Zn$_{2}$SiO$_{4}$ (amorphous), reaction Zn-O + NH3 → Zn-NH2 + H-O of one molecule with one Zn-O bond, zinc–oxygen bond of 2.07 Å taken as representative, attacked zinc with 4 O neighbours, leaving oxygen bonded to 1 Si and 3 Zn at 98°, 113° and 121° to the bond, in the product; r²SCAN+rVV10 (remark: a learned potential made the glass; other bonds change too); distance from the attacked Zn to the leaving O: 3.57 Å; distance from the attacked Zn to the molecule's N: 2.17 Å; distance from the molecule's N to the transferred H: 2.52 Å; distance from the leaving O to the transferred H: 1.01 Å